Simulation summary

vanadium(II) oxide (VO) in Pmmn, temperature: 300 by Boltzmann equation in r2SCAN+U (remark: without scattering by spins) => average κ_lat (r2SCAN+U, 300 K) 59.8 W/(m K), κ_lat along the lowest-conductivity axis (T = 300 K, BTE, r²SCAN+U) 51.84 W/(m K), ratio of maximum to minimum directional lattice thermal conductivity at room temperature from the Boltzmann transport equation with r2SCAN+U 1.35
Y4Si3H4Br4F10 in P-1 by r2SCAN meta-GGA => theoretical Kane parameter Ep for the transition across the lowest direct bandgap 4.30 eV
zinc-blende magnesium telluride by r2SCAN+rVV10 with the gap of HSE06, with independent particles => optical constant k of the film at 248 nm 1.52, film n at 248 nm 3.78
Cd4SbP3 in Pc, temperature: 600, bands: hse06, carriers: holes, doping: 19 by phonons at Γ and the response to a field (r2SCAN+rVV10) => static relative permittivity supplied to AMSET 25.6, effective phonon energy for polar optical scattering 14 meV
Hf(SeO3)2 in P-3 by the Bethe-Salpeter equation (on r2SCAN's bands) => BSE binding energy of the lowest singlet exciton 1.143 eV, splitting between the lowest singlet and the lowest bright exciton 0.000 meV, energy of the first non-dark singlet exciton relative to the lowest singlet 0.000 meV, total oscillator strength of the lowest bright exciton 4.80 per nm³, oscillator strength f of the lowest-energy bright exciton, maximized over light polarization 7.2 per nm³, exciton singlet–triplet splitting 705.3 meV
MgIn2GeP4 in I-4 by HSE06 hybrid DFT => magnetic moment per atom 0.00 μB per atom
Si3C2 in I4_1/amd by r2SCAN+rVV10 => theoretical band gap 0.00 eV
Ag4Li2As2TeS7 in Pm by r2SCAN meta-GGA => density ρ 4.27 g/cm³, crystal binding energy relative to isolated atoms 3.08 eV atom⁻¹